We ran r2SCAN meta-GGA on HfTiV2O8 (Pm) (+2.4% biaxial strain in the (010) plane) and found that its magnetic moment is 0.17 Bohr magnetons per atom.

When rhombohedral Ag2Ni3SbO8 (R-3m) is calculated with r2SCAN meta-GGA, the magnetic moment is 0.21 Bohr magnetons per atom.

When cubic manganese sulfide (MnS) (Fm-3m) is calculated with BLYP (remark: not the ground state), the magnetic moment is 2.40 Bohr magnetons per atom.

We ran optB88-vdW on trigonal Ag2CoAl (P3m1) (P = 2.5 GPa) and found that its magnetic moment is 0.25 Bohr magnetons per atom.